1. WSeTe, sheet: PW91 (remark: doubtful) electron affinity χ 3.3 eV
2. W2MoS3Se3, sheet, +1% biaxial strain in its plane: GGA-PBEsol (remark: doubtful) electron affinity χ 4.0 eV
3. PbCl2, ultrathin sheet: PBE0@PBE electron affinity χ 3.6 eV
4. GeBi2Te4, sheet, +1% biaxial strain in its plane: HSE (remark: doubtful) electron affinity χ 4.2 eV
5. SnGeSSe3, sheet: r²SCAN (remark: doubtful) electron affinity χ 5.7 eV
6. In3GaTe2Se2, sheet: HSE (remark: doubtful) electron affinity χ 4.0 eV
7. Tl4O3, sheet, -1% biaxial strain in its plane: vdW-DF-cx electron affinity χ 3.4 eV
8. ZrTiSeS3O2, ultrathin sheet: r²SCAN (remark: doubtful) electron affinity χ 4.5 eV
9. GeS, sheet: LAK electron affinity χ 4.1 eV
10. Al6Se5S, ultrathin sheet, +0.5% biaxial strain in its plane: LDA electron affinity χ 4.0 eV
11. NiH2O2, ultrathin sheet: r²SCAN electron affinity χ 1.0 eV
12. ZrTiS2Se2, sheet, +0.5% uniaxial strain in its plane, at right angles to a shortest lattice vector: GGA-PBE electron affinity χ 5.5 eV
13. BiSbSeTe2, ultrathin sheet, +3.2% uniaxial strain in its plane, at right angles to a shortest lattice vector: r²SCAN (remark: doubtful) electron affinity χ 4.8 eV
14. SnHfS4, ultrathin sheet: rSCAN electron affinity χ 6.3 eV
15. Ge4SSeTe2, ultrathin sheet, +2% biaxial strain in its plane: LDA electron affinity χ 4.1 eV
16. W2Mo2Se3STe4, ultrathin sheet, +1% biaxial strain in its plane: HSE06@PBE (remark: doubtful) electron affinity χ 4.0 eV
17. TiO2, ultrathin sheet: GGA-PBE electron affinity χ 5.6 eV
18. As4P3Br3, ultrathin sheet: GGA-PBEsol (remark: doubtful) electron affinity χ 4.6 eV
19. Sb2SeTe2, sheet, +1.5% biaxial strain in its plane: r²SCAN (remark: doubtful) electron affinity χ 4.8 eV
20. ScSbSe2Te, ultrathin sheet, +1% biaxial strain in its plane: GGA-PBE (remark: doubtful) electron affinity χ 4.0 eV
21. NaBiCl4, ultrathin sheet, +1% biaxial strain in its plane: HSE06@PBE electron affinity χ 4.4 eV
22. Sb2Ge3O9, sheet, +1% uniaxial strain in its plane, at right angles to a shortest lattice vector: GGA-PBEsol electron affinity χ 2.4 eV
23. InGaSSe, sheet, +1.2% uniaxial strain in its plane, at right angles to a shortest lattice vector: PBEsol+D3(BJ) (remark: doubtful) electron affinity χ 4.7 eV
24. SnSiCS, ultrathin sheet: rev-vdW-DF2 (remark: doubtful) electron affinity χ 3.9 eV
25. Al2SeS, ultrathin sheet, on the lattice of Ga2SeS: r²SCAN electron affinity χ 3.9 eV
26. Sn2GeSe6, ultrathin sheet: LDA electron affinity χ 5.6 eV
27. GeP, ultrathin sheet: HSE06@PBE electron affinity χ 3.7 eV
28. SnSSe, ultrathin sheet: GGA-PBE (remark: doubtful) electron affinity χ 5.1 eV
29. ZrSn2PtSe8, ultrathin sheet, +2.25% biaxial strain in its plane: GGA-PBEsol electron affinity χ 5.6 eV
30. PbTiCl3I3, ultrathin sheet, +0.8% biaxial strain in its plane: HSEsol electron affinity χ 4.8 eV
31. Ge4NH4Cl, ultrathin sheet: HSE06@PBE (remark: doubtful) electron affinity χ 3.0 eV
32. BiScSe2Te, ultrathin sheet: GGA-PBE (remark: doubtful) electron affinity χ 3.9 eV